{"formula": "Al3C", "sg": "R-3m, no. 166", "xc": "r²SCAN+rVV10", "K0 [GPa]": 124}
{"formula": "HfTaRu2", "sg": "Fm-3m, no. 225", "case": "(331) face", "xc": "DFT-r2SCAN", "work function Φ [eV]": 3.89}
{"formula": "ZrCo2GaAl4", "sg": "I4/mmm, no. 139", "case": "(114) face", "xc": "DFT-r2SCAN", "work function Φ [eV]": 4.47}
{"formula": "Cs8(SH)4(SeH)3F", "sg": "Pm, no. 6", "xc": "DFT-HSE06", "theoretical direct band gap [eV]": 3.67, "theoretical electronic band gap Eg with SOC included [eV]": 3.65}